SrZr3O6 (space group R32), at 15 GPa by GGA-PBEsol => volume 12.0 Å3/atom
monoclinic ordered AlP₀.₂₅As₀.₇₅ (space group No. 6) by HSE06@PBE => computed lowest direct band-gap energy E_dir 2.380 eV
orthorhombic CsPbBr₂I (space group No. 38), +3% uniaxial strain along [100], other dimensions held by GGA-PBEsol => direction-averaged hole mass mh (harmonic mean) 0.183 m₀, E_strain 4.117 meV per atom, uniaxial tensile stress (negative in compression) 1.011 GPa
In4P3As (space group Amm2), +3% shear strain between [100] and [001] by GGA-PBE => average nearest-neighbor distance ⟨dNN⟩ 2.586 Å, shortest In–neighbor distance in the first coordination shell 2.577 Å, longest In–neighbour distance in the first coordination sphere 2.654 Å
orthorhombic TiWO₅ (space group No. 31) by MACE-MPA-0 (machine-learned potential) => lowest Γ-point phonon frequency excluding acoustic modes (imaginary reported as negative) 35.92 cm⁻¹
In3AlPAs3 (space group P3m1) by PBE+D3 (remark: without LO-TO splitting) => highest-frequency Γ mode without LO–TO splitting 409 cm⁻¹
tetragonal Fe₄CoPtNi₂ (space group No. 123) by PW91 => net spin moment 1.84 Bohr magnetons per atom
tetragonal TiSi₃O₈ (space group No. 115) by GGA-PBEsol => formation enthalpy -2.87 eV/atom
cubic ordered LiBr₀.₇₅Cl₀.₂₅ (space group No. 221) by GGA-PBE => computed lowest direct band-gap energy E_dir 5.188 eV
Ag3Bi2SbO6 (space group P-3m1) by SevenNet-l3i5 (machine-learned potential) => formation enthalpy -0.62 eV/atom
BaSrPb2O6 (space group P4/mmm) by GGA-PBE => computed Eg 0.00 eV
ordered GaTe₀.₅Se₀.₅, freestanding sheet, +2% uniaxial strain along a shortest lattice vector, other dimensions held by GGA-PBE (remark: without LO-TO splitting) => highest-frequency Γ mode without LO–TO splitting 275 cm⁻¹
InScAlN3 (space group P21) by PET-OMat-S+D3(BJ) (machine-learned potential) (remark: without LO-TO splitting) => highest-frequency Γ mode without LO–TO splitting 688 cm⁻¹
Ti2Sn3O10 (space group Cmmm), +1.5% shear strain between [001] and [010] by GGA-PBE => me* 0.76 m₀
trigonal Al₄B₄Sb₅As₃ (space group No. 156) by GGA-PBE => volume 21.8 Å3/atom
romarchite (SnO) by PBE+D3(BJ) => lowest Γ-point phonon frequency excluding acoustic modes (imaginary reported as negative) 111.2 cm⁻¹